First-principles data

Compound, Case, Theory, Remark, Result
c-[C(C)CCHCHCHCH]* + O* → c-[C(C)CCCHCHCH]* + OH* on Ru(10-15), -, harmonic transition-state theory on RPBE//rev-vdW-DF2, -, "log10 of the forward rate constant in s⁻¹ at 200 °C, per site at unit coverages -6.2; log10 of the forward rate constant in s⁻¹ at 300 °C, per site at unit coverages -2.8; log10 of the forward rate constant in s⁻¹ at 400 °C, per site at unit coverages -0.5; 300 °C reverse rate constant per site at unit coverages, log10(k/s⁻¹) 2.8"
the reaction Mo(C6H6)2* → Mo(cyclo[CCHCHCHCHCH])(C6H6)* + H* on Mo(110) precovered with 11.4 H per nm², 1.75 nm² cell, harmonic transition-state theory on rev-vdW-DF2, "this method missed its lab check on clean surfaces' barriers; the barrier may be too high, as the path starts above the reactants' lowest state; may be too fast, as any rise to the separated fragments isn't counted", log10 of the forward rate constant in s⁻¹ at 200 °C 5.5; log10 of the forward rate constant in s⁻¹ at 300 °C 6.7; log10 of the forward rate constant in s⁻¹ at 400 °C 7.6